r2SCAN predicts that V4RhPt (space group F-43m) (+3.6% isotropic strain within the (001) plane) has a density of 10.07 g/cm^3, a mean nearest-neighbor separation of 2.528 Å, a shortest center-to-vertex distance in the Rh coordination polyhedron of 2.762 Å, a maximum first-shell bond length around rhodium of 2.998 Å and an ε_zz (z normal to the (001) plane) of -3.875 %. PBEsol gives LiCdAlTe3 (space group Cm) a density of 4.734 g/cm^3, a mean nearest-neighbor separation of 2.651 Å, an a-axis lattice constant of 14.72 Å, a cell length b of 4.385 Å, a cell length c of 6.371 Å and an interaxial angle β in the conventional cell of 115.5 degrees. r2SCAN+D3(BJ) predicts that CTe2 (space group P42/mnm) has a density of 4.053 g/cm^3, a mean nearest-neighbor separation of 1.904 Å, an a-axis lattice constant of 6.885 Å, a cell length c of 4.619 Å and an average Te-site bond length (first coordination sphere) of 1.904 Å. PBEsol gives Nb4CrCuB4 (space group P4/m) a density of 7.844 g/cm^3, a mean nearest-neighbor separation of 2.139 Å, an a-axis lattice constant of 5.861 Å, a cell length c of 3.268 Å and an average distance from the Cu site to its 12 nearest neighbors of 2.610 Å. PBEsol predicts that SrGdF5 (space group P4/mmm) has a density of 6.113 g/cm^3, a mean nearest-neighbor separation of 2.407 Å, an a-axis lattice constant of 3.842 Å, a cell length c of 6.255 Å and an average distance from the Gd site to its 8 nearest neighbors of 2.299 Å. PBEsol predicts that Eu2SnSeTe2 (space group Immm) has a density of 6.813 g/cm^3, a mean nearest-neighbor separation of 3.079 Å, an a-axis lattice constant of 4.376 Å, a cell length b of 6.303 Å, a cell length c of 13.37 Å and an average distance from the Eu site to its 6 nearest neighbors of 3.127 Å. r2SCAN gives Ni12AlSb3 (space group P4/mmm) a density of 9.365 g/cm^3, a mean nearest-neighbor separation of 2.549 Å, an a-axis lattice constant of 3.662 Å, a cell length c of 14.50 Å and an average distance from the Sb site to its 12 nearest neighbors of 2.599 Å. r2SCAN predicts that AgAuAl (space group Cmcm) has a density of 11.25 g/cm^3 and a mean nearest-neighbor separation of 2.689 Å.